ZrSiTe, sheet, +3% uniaxial strain along a shortest lattice vector / PBEsol / workfunction: 4.79 eV
Hf4Se3Te5, 2D form, biaxially strained in plane by +1.5% / PBEsol / workfunction: 4.79 eV